PBEsol run on interstitial Al at the Σ5 (310)[001] symmetric tilt grain boundary in rock-salt TiN, solute concentration at the boundary of 1 atom/0.57 nm² (remark: not checked against measurements) finished: lowest segregation energy relative to an interstitial site in bulk TiN (negative = favored) = -6.70 eV